| crystal | space group | theory | reflectance (λ = 450 nm) [%] | reflectance (λ = 550 nm) [%] | reflectance (λ = 633 nm) [%] | reflectance (λ = 650 nm) [%] |
|---|---|---|---|---|---|---|
| YPt2Si | Cmcm | r2SCAN | 47 | 48 | 45 | 45 |
| Sr2MgAu2 | P4/mbm | r2SCAN | 64 | 68 | 67 | 67 |
| SrSc2Zn9 | R-3m | r2SCAN | 45 | 45 | 52 | 56 |
| Y2Zr3Rh2 | C2/m | r2SCAN | 48 | 54 | 58 | 58 |